First-principles data

formula  space group  functional  remark  mean Fermi velocity [10⁵ m/s]
Tl2AgSb  Amm2  MS-PBEl  doubtful  7.973